r2SCAN+rVV10 shifted to the HSE06 gap predicts that tetragonal RbAuSe2 (#127) has a refractive index n (λ → ∞) of 2.69, a high-frequency relative permittivity of 7.22, an index of refraction at 589 nm of 3.33, a long-wavelength birefringence of 0.783, a Δn at 589 nm of 1.422 and a lowest photon energy with direct absorption coefficient α_dir ≥ 1 μm⁻¹ of 2.19 eV. r2SCAN shifted to the HSE06 gap gives rock-salt burnt lime a refractive index n (λ → ∞) of 1.82, a high-frequency relative permittivity of 3.30, an index of refraction at 589 nm of 1.84, a V-number of 43, a lowest photon energy with direct absorption coefficient α_dir ≥ 1 μm⁻¹ of 5.73 eV and a calculated absorption onset relative to the band gap of 0.42 eV. In experiments on CaO (Fm-3m), the refractive index is 1.838 (free lime in clinker) and the electronic permittivity is 3.3 (rock-salt). r2SCAN shifted to the HSE06 gap gives tetragonal Y2TiMoO8 (#82) a refractive index n (λ → ∞) of 2.15, a high-frequency relative permittivity of 4.64, an index of refraction at 589 nm of 2.22, a long-wavelength birefringence of 0.099, a Δn at 589 nm of 0.112 and a V-number of 25. r2SCAN+rVV10 shifted to the HSE06 gap gives orthorhombic Na2MgBr4 (#65) a refractive index n (λ → ∞) of 1.72, a high-frequency relative permittivity of 2.94, an index of refraction at 589 nm of 1.74, a long-wavelength birefringence of 0.014, a Δn at 589 nm of 0.015 and a V-number of 37. r2SCAN+rVV10 shifted to the HSE06 gap gives monoclinic AsSeI (#14) a refractive index n (λ → ∞) of 3.05, a high-frequency relative permittivity of 9.33, an index of refraction at 589 nm of 3.68, a long-wavelength birefringence of 0.546, a Δn at 589 nm of 1.119 and a lowest photon energy with direct absorption coefficient α_dir ≥ 1 μm⁻¹ of 2.15 eV. r2SCAN shifted to the HSE06 gap predicts that monoclinic Rb3Pr2NdO6 (#12) has a refractive index n (λ → ∞) of 1.86, a high-frequency relative permittivity of 3.46, an index of refraction at 589 nm of 1.89, a long-wavelength birefringence of 0.084, a Δn at 589 nm of 0.091 and a V-number of 35. r2SCAN+rVV10 shifted to the HSE06 gap predicts that monoclinic AgCdGaTe3 (#8) has a refractive index n (λ → ∞) of 2.98, a high-frequency relative permittivity of 8.86, an index of refraction at 589 nm of 3.18, a long-wavelength birefringence of 0.043, a Δn at 589 nm of 0.153 and a lowest photon energy with direct absorption coefficient α_dir ≥ 1 μm⁻¹ of 0.86 eV. r2SCAN+U+rVV10 shifted to the HSE06 gap predicts that monoclinic SrCa2MnCl8 (#10) has a refractive index n (λ → ∞) of 1.70, a high-frequency relative permittivity of 2.89, an index of refraction at 589 nm of 1.72, a long-wavelength birefringence of 0.023, a Δn at 589 nm of 0.024 and a V-number of 44. r2SCAN shifted to the HSE06 gap gives monoclinic Ca9Fe2N8 (#12) a refractive index n (λ → ∞) of 3.75, a high-frequency relative permittivity of 14.1, an index of refraction at 589 nm of 2.56, a long-wavelength birefringence of 1.212, a Δn at 589 nm of 0.365 and a lowest photon energy with direct absorption coefficient α_dir ≥ 1 μm⁻¹ of 0.38 eV. r2SCAN+U shifted to the HSE06 gap predicts that orthorhombic K2Co2(SO4)3 has a refractive index n (λ → ∞) of 1.63, a high-frequency relative permittivity of 2.65, an index of refraction at 589 nm of 1.64, a long-wavelength birefringence of 0.001, a Δn at 589 nm of 0.001 and a V-number of 66. r2SCAN shifted to the HSE06 gap predicts that tetragonal LiYCl4 (#88) has a refractive index n (λ → ∞) of 1.81, a high-frequency relative permittivity of 3.26, an index of refraction at 589 nm of 1.84, a long-wavelength birefringence of 0.011, a Δn at 589 nm of 0.012 and a V-number of 40. r2SCAN shifted to the HSE06 gap predicts that trigonal Zn2SeS (#156) has a refractive index n (λ → ∞) of 2.37, a high-frequency relative permittivity of 5.60, an index of refraction at 589 nm of 2.49, a long-wavelength birefringence of 0.020, a Δn at 589 nm of 0.021 and a lowest photon energy with direct absorption coefficient α_dir ≥ 1 μm⁻¹ of 2.74 eV. r2SCAN+rVV10 shifted to the HSE06 gap gives trigonal Mg3In2S6 (#156) a refractive index n (λ → ∞) of 2.29, a high-frequency relative permittivity of 5.24, an index of refraction at 589 nm of 2.46, a long-wavelength birefringence of 0.029, a Δn at 589 nm of 0.089 and a lowest photon energy with direct absorption coefficient α_dir ≥ 1 μm⁻¹ of 2.41 eV. r2SCAN shifted to the HSE06 gap predicts that monoclinic lanthanum orthoantimonate (#15) has a refractive index n (λ → ∞) of 1.96, a high-frequency relative permittivity of 3.83, an index of refraction at 589 nm of 1.99, a long-wavelength birefringence of 0.042, a Δn at 589 nm of 0.043 and a V-number of 39. r2SCAN+rVV10 shifted to the HSE06 gap gives orthorhombic S2O6I2F2 (#19) a refractive index n (λ → ∞) of 1.87, a high-frequency relative permittivity of 3.48, an index of refraction at 589 nm of 1.94, a long-wavelength birefringence of 0.122, a Δn at 589 nm of 0.144 and a V-number of 16. r2SCAN+U+rVV10 shifted to the HSE06 gap gives Tl2AgVCl6 (C2/m) a refractive index n (λ → ∞) of 1.97, a high-frequency relative permittivity of 3.89, an index of refraction at 589 nm of 2.04, a long-wavelength birefringence of 0.035, a Δn at 589 nm of 0.056 and a lowest photon energy with direct absorption coefficient α_dir ≥ 1 μm⁻¹ of 2.72 eV.